DFT results

| compound | space group | functional | electrical resistivity along the a axis at 300 K [micro-ohm cm] | ρ (I ∥ c) at 300 K [micro-ohm cm] |
|---|---|---|---|---|
| tetragonal YCu2Ge2 | #139 | r2SCAN meta-GGA | 13 | 15 |
| hexagonal IrAl3 | #194 | r2SCAN meta-GGA | 24 | 31 |